DFT results

wurtzite Zn0.67Mg0.33O with Li on 8.33% of the cation sites and compensating vacancies on 4.17% of the O sites, stress-free, one quasi-random Zn28Mg16Li4O46 cell
functional: DFT-r2SCAN
remark: not checked against measurements
ε_⊥^S (static, E ⊥ c): 7.08
ε_zz (static, z ∥ c) at constant strain: 8.17

wurtzite Al0.83Sc0.17N with In on 16.7% of the cation sites, stress-free, one quasi-random Al32Sc8In8N48 cell
functional: DFT-r2SCAN
ε_⊥^S (static, E ⊥ c): 9.29
ε_zz (static, z ∥ c) at constant strain: 11.31

wurtzite AlN with Ca on 16.7% of the cation sites and V on 8.33% of the cation sites, stress-free, one quasi-random Al36Ca8V4N48 cell
functional: DFT-r2SCAN
ε_⊥^S (static, E ⊥ c): 10.30
ε_zz (static, z ∥ c) at constant strain: 11.79

lutetium-doped wurtzite AlN (8.33% of cation sites), 0 GPa, Al44Lu4N48 quasirandom supercell, single configuration
functional: DFT-PBEsol
ε_⊥^S (static, E ⊥ c): 8.70
ε_zz (static, z ∥ c) at constant strain: 10.60